Task: estimate the r²SCAN with spin–orbit coupling result for holes in Au2 Hf1 Te3 (space group C2/m) (remark: The undoped crystal's own electrons and holes change the coefficient by 10 μV/K or more up to 10¹⁹ per cm³ at 600 K and up to 10²⁰ at 900 K, and the second set's often at heavier doping and lower temperature too. Those values, of which some even have their sign reversed, hang on the gap, and on giving electrons and holes the same relaxation time. r2SCAN usually makes a gap too narrow. HSE06 gives these bands a gap of 0.71 eV).
Answer: Seebeck coefficient at 600 K (doping 1e+18 per cm³) 23 μV/K

Q: What does r²SCAN with spin–orbit coupling give for holes in In4 Ir1 Sr1 (space group Pmma) (remark: The undoped crystal's own electrons and holes change the coefficient by 10 μV/K or more up to 10²¹ per cm³ at 300 K, up to 10²¹ at 600 K and up to 10²¹ at 900 K, and the second set's often at heavier doping and lower temperature too. Those values hang on the overlap, and on giving electrons and holes the same relaxation time)?
A: The Seebeck coefficient at 600 K (doping 1e+18 per cm³) is 5 μV/K, the Seebeck coefficient at 600 K (doping 1e+19 per cm³) is 5 μV/K, the Seebeck coefficient at 600 K (doping 1e+20 per cm³) is 5 μV/K and the Seebeck coefficient at 600 K (doping 1e+21 per cm³) is 4 μV/K.

Task: estimate the HSE06 with spin–orbit coupling result for holes in Ba5Bi2O10 (space group Cc) (remark: The holes are so heavy that they may hop rather than move in bands, which the calculation assumes).
Answer: Seebeck coefficient at 600 K (doping 1e+18 per cm³) 863 μV/K, Seebeck coefficient at 600 K (doping 1e+19 per cm³) 665 μV/K, Seebeck coefficient at 600 K (doping 1e+20 per cm³) 466 μV/K and Seebeck coefficient at 600 K (doping 1e+21 per cm³) 269 μV/K

Q: What does HSE06 give for holes in P3 Pr1 Zn3 (space group P6$_3$/mmc)?
A: The Seebeck coefficient at 600 K (doping 1e+18 per cm³) is 228 μV/K, the Seebeck coefficient at 600 K (doping 1e+19 per cm³) is 328 μV/K, the Seebeck coefficient at 600 K (doping 1e+20 per cm³) is 153 μV/K and the Seebeck coefficient at 600 K (doping 1e+21 per cm³) is 62 μV/K.

Task: estimate the HSE06 with spin–orbit coupling result for electrons in Ge2 N2 Sr3 (space group P2$_1$/m).
Answer: Seebeck coefficient at 600 K (doping 1e+18 per cm³) -6 μV/K, Seebeck coefficient at 600 K (doping 1e+19 per cm³) -6 μV/K and Seebeck coefficient at 600 K (doping 1e+20 per cm³) -6 μV/K

Q: What does r²SCAN with spin–orbit coupling give for electrons in Lu2Si2O7 (space group P43212)?
A: The Seebeck coefficient at 600 K (doping 1e+21 per cm³) is -48 μV/K.

Task: estimate the r²SCAN with spin–orbit coupling result for electrons in fibrous red phosphorus (space group P-1).
Answer: Seebeck coefficient at 600 K (doping 1e+21 per cm³) -124 μV/K

Task: estimate the HSE06 with spin–orbit coupling result for holes in Cu2S (space group P43212).
Answer: Seebeck coefficient at 600 K (doping 1e+18 per cm³) 792 μV/K, Seebeck coefficient at 600 K (doping 1e+19 per cm³) 594 μV/K, Seebeck coefficient at 600 K (doping 1e+20 per cm³) 396 μV/K and Seebeck coefficient at 600 K (doping 1e+21 per cm³) 200 μV/K

Task: estimate the r²SCAN with spin–orbit coupling result for holes in Bi2 Ca1 Se4 (space group R-3m) (remark: The undoped crystal's own electrons and holes change the coefficient by 10 μV/K or more up to 10¹⁸ per cm³ at 600 K and up to 10¹⁹ at 900 K, and the second set's often at heavier doping and lower temperature too. Those values, of which some even have their sign reversed, hang on the gap, and on giving electrons and holes the same relaxation time. r2SCAN usually makes a gap too narrow. HSE06 gives these bands a gap of 0.58 eV).
Answer: Seebeck coefficient at 600 K (doping 1e+21 per cm³) 51 μV/K

Task: estimate the HSE06 with spin–orbit coupling result for electrons in Cu1 P10 (space group P-1).
Answer: Seebeck coefficient at 600 K (doping 1e+21 per cm³) -69 μV/K

Task: estimate the r²SCAN with spin–orbit coupling result for electrons in Bi2PdO4 (space group P4/ncc) (remark: The undoped crystal's own electrons and holes change the coefficient by 10 μV/K or more up to 10¹⁹ per cm³ at 300 K, up to 10²⁰ at 600 K and up to 10²⁰ at 900 K, and the second set's often at heavier doping and lower temperature too. Those values, of which some even have their sign reversed, hang on the gap, and on giving electrons and holes the same relaxation time. r2SCAN usually makes a gap too narrow. HSE06 gives these bands a gap of 1.43 eV).
Answer: Seebeck coefficient at 600 K (doping 1e+18 per cm³) 8 μV/K

Task: estimate the r²SCAN with spin–orbit coupling result for holes in Ba9 Ge4 O1 (space group I4/m) (remark: The undoped crystal's own electrons and holes change the coefficient by 10 μV/K or more up to 10¹⁸ per cm³ at 300 K, up to 10²⁰ at 600 K and up to 10²⁰ at 900 K, and the second set's often at heavier doping and lower temperature too. Those values, of which some even have their sign reversed, hang on the gap, and on giving electrons and holes the same relaxation time. r2SCAN usually makes a gap too narrow. HSE06 gives these bands a gap of 0.39 eV).
Answer: Seebeck coefficient at 600 K (doping 1e+19 per cm³) 92 μV/K

Task: estimate the HSE06 with spin–orbit coupling result for holes in skippenite (Bi$_2$TeSe$_2$) (space group R-3m).
Answer: Seebeck coefficient at 600 K (doping 1e+18 per cm³) -49 μV/K

Task: estimate the r²SCAN with spin–orbit coupling result for holes in Hg2ZnS3 (space group P3m1) (remark: The undoped crystal's own electrons and holes change the coefficient by 10 μV/K or more up to 10¹⁹ per cm³ at 600 K and up to 10¹⁹ at 900 K, and the second set's often at heavier doping and lower temperature too. Those values, of which some even have their sign reversed, hang on the gap, and on giving electrons and holes the same relaxation time. r2SCAN usually makes a gap too narrow. HSE06 gives these bands a gap of 0.97 eV).
Answer: Seebeck coefficient at 600 K (doping 1e+18 per cm³) -13 μV/K

Task: estimate the HSE06 with spin–orbit coupling result for electrons in B1 Hf1 Rh3 (space group Pm-3m).
Answer: Seebeck coefficient at 600 K (doping 1e+18 per cm³) -29 μV/K and Seebeck coefficient at 600 K (doping 1e+19 per cm³) -54 μV/K

Q: What does HSE06 with spin–orbit coupling give for holes in K2Zn(H2P2O7)2·2H2O (space group P-1) (remark: The holes are so heavy that they may hop rather than move in bands, which the calculation assumes)?
A: The Seebeck coefficient at 600 K (doping 1e+18 per cm³) is 805 μV/K, the Seebeck coefficient at 600 K (doping 1e+19 per cm³) is 606 μV/K, the Seebeck coefficient at 600 K (doping 1e+20 per cm³) is 408 μV/K and the Seebeck coefficient at 600 K (doping 1e+21 per cm³) is 210 μV/K.